First-principles data

Formula	Symmetry	Functional	Result
TlLu₂CuS₄	#63	HSE06	calculated direct band gap 2.18 eV
BaCuSbSe₃	#63	r2SCAN+rVV10	average volume per atom 25.5 A^3/atom